crystal & symmetry & case & method & remark & result \\
\hline
Ru deposited on Ru(10$\bar{1}$1) by thermal ALD, precursor Ru(chd)(CO)$_{3}$, first co-reactant O$_{3}$, second co-reactant H$_{2}$ & - & doses: 10 Pa for 2 s then 100 Pa for 10 s then 100 Pa for 10 s, with 5 s purges, chd: 1,3-cyclohexadiene & a mean-field microkinetic model on rev-vdW-DF2 (worse than guessing on published processes) & this model missed its lab check; the precursor already loosens a ligand as it lands; the model has no sink for the precursor's carbon, so any that stays limits growth; saturation is unsure, as dense layers rebuild the surface; by-products leave only because the model's crowding weakens their binding; unlimited, CVD-like growth from an endless supply of gas, with solid C favoured & net Ru atom uptake per ALD cycle at 300 °C 110000 atoms/nm²; net Ru atom uptake per ALD cycle at 400 °C 72000 atoms/nm² \\
4-atom niobium nucleus on the clean TiC(100) surface & - & lowest form found, unreacted with the surface & r2SCAN+rVV10 & this method missed its lab check; rests on an intact structure that is metastable against reacting with the surface & adatom detachment energy (one atom, final state an isolated adatom) 1.87 eV \\
[AsO$_{2}$(C$_{2}$O$_{4}$)]³⁻ anion in water & - & trigonal pyramidal, singlet, ligand bound by 1 carboxyl O; ligand, in any protonation state: oxalate & ωB97M-V/SMD//B3LYP-D4 with 12 explicit outer waters & - & total IAO charge on the outer water molecules -0.94 e \\
(101) face of alpha-cristobalite SiO$_{2}$ carrying 4.9 hydroxyls per square nanometre as single silanols & - & surface O atom (bonded to H and Si, and to Mn of the adsorbate; donating an H bond to O; 0.1 Å above the adsorbate-free surface's top heavy atom) beside the adsorbed product of the step O-Mn(EtCp)* + HCOOH → O-Mn(O2CH)* + EtCpH (earlier: Mn(EtCp)2 binds at O-H and loses EtCp as EtCpH), coverage 0.61 per nm² & HSE06 ΔSCF on r2SCAN+rVV10 geometries & its lab check passed, but had no case like this; the product may have lower forms & O 1s binding energy (referenced to the vacuum level of the adsorbate-free surface, calibrated to one measured line) 537.91 eV; O 1s CLS relative to the substrate component -0.04 eV \\
IrO$_{2}$ & P4$_{2}$/mnm & Sb solute, rich limits set by the pure elements or spontaneous vacancies, ignoring other compounds & r²SCAN & this method missed its lab check; this route is in doubt & equilibrium E$_{a}$ for Ir-vacancy-assisted diffusion from the ground-state site, Ir-rich 8.61 eV; equilibrium activation energy for diffusion by the Ir vacancy mechanism, relative to its most stable site (O-rich limit) 5.75 eV \\
AlN & - & point defect Pd$_{\mathrm{Al}}$, charge +1, spin 1, about C3v symmetry, nucleus: Al with 4 N at 1.87 to 1.91 Å, 3.02 Å from the atom with the most spin, mean of 3 alike & HSE & - & aluminum-27 nuclear quadrupole coupling eQV_zz/h 4.78 MHz; η$_{EFG}$ 0.72; Voronoi atomic spin population ρ 0.001 electrons; local s-channel spin population (PAW-sphere projection) -0.001 electrons; PAW-sphere p spin population of the atom -0.002 electrons; integrated d spin density inside the atomic PAW sphere 0.002 electrons \\
amorphous In-Ga oxide (In:Ga = 1:2) & - & O atom (neighbours Ga at 1.81 Å (which has 4 O), Ga at 1.90 Å (5 O), In at 2.08 Å (5 O)), defect-free, quenched sample 8 & r²SCAN & not checked against measurements; a learned potential made the glass & O 1s binding energy shift in the initial-state approximation, relative to the O mean in the pristine film -0.23 eV \\
near-interfacial V_O in an amorphous La$_{2}$O$_{3}$/SiO$_{2}$ bilayer, both layers amorphous & - & 1.5 Å into the amorphous La2O3 from interface 2, total charge +1, reaction: H in the O vacancy → the vacancy + H on a nearby anion & HISS + transition-state theory with a kT/h prefactor & one path at one site in one model; a lower spin state wasn't relaxed; not checked against measurements & common logarithm of the forward rate coefficient in s⁻¹, with zero-point correction, at 125 °C -22.2; common logarithm of the forward rate coefficient in s⁻¹, with zero-point correction, at 400 °C -7.6; common logarithm of the zero-point-corrected back-reaction rate in s⁻¹ at 125 °C 5.9; common logarithm of the zero-point-corrected back-reaction rate in s⁻¹ at 400 °C 9.0 \\